underdense amorphous InGaZnO4 of density 4.75 g/cm³, O atom (of a hydroxyl; neighbours Zn at 1.98 Å (which has 4 O), Zn at 2.10 Å (3 O), In at 2.54 Å (6 O); H at 0.966 Å; 0.97 Å from the defect) at interstitial H (charge -1; as a hydroxyl; nearest metals Zn at 2.6 Å, Zn at 2.7 Å, In at 3.0 Å, Ga at 3.5 Å and In at 3.8 Å); HSE06 ΔSCF on r²SCAN geometries (remark: a learned potential made the glass; the structure isn't a minimum in HSE06; metals trap two of the electrons, and in HSE06 such forms are almost never as stable as charge +1; includes a lasting rearrangement of the glass; without the cell's charged background, about 0.2 eV higher per unit of positive charge); core-level O 1s binding-energy shift (relative to its element's mean in the defect-free film): 1.37 eV
amorphous InGaZnO_x (In/Ga/Zn molar ratio 3/1/1), O atom (neighbours Zn at 1.94 Å (which has 3 O), Zn at 2.10 Å (4 O), In at 2.11 Å (5 O), In at 2.12 Å (5 O); 3.13 Å from the defect) at an O vacancy holding one H (charge +1; as H on metal; the missing O was bonded to 3 In and 1 Zn; nearest metals In at 2.1 Å, In at 2.2 Å, Zn at 2.6 Å, In at 2.7 Å and Zn at 2.9 Å); LAK ΔSCF on r²SCAN geometries (remark: not checked against measurements; a learned potential made the glass; without the cell's charged background, about 0.2 eV higher per unit of positive charge); core-level O 1s binding-energy shift (relative to its element's mean in the defect-free film): 0.48 eV